DFT results

According to LAK on r²SCAN geometries, an O atom (neighbours In at 2.09 Å (which has 4 O), Zn at 2.13 Å (5 O), In at 2.14 Å (4 O), Zn at 2.15 Å (4 O); 3.6 Å from the defect) at an O vacancy (charge +1; the missing O was bonded to 1 In, 1 Ga and 1 Zn; nearest metals In at 1.8 Å, Zn at 2.1 Å, Ga at 2.8 Å, In at 3.0 Å and Ga at 3.3 Å) in low-density amorphous InGaZnO4 (5.24 g/cm³) (remark: not checked against measurements; a learned potential made the glass; this form is never the stable one in HSE06) has a ¹⁷O Fermi contact term of -55.9 MHz, a principal value of A(¹⁷O) with the smallest magnitude of -45.7 MHz, an intermediate-magnitude ¹⁷O A-tensor principal component of -46.6 MHz and a ¹⁷O hyperfine tensor eigenvalue of greatest magnitude of -75.5 MHz.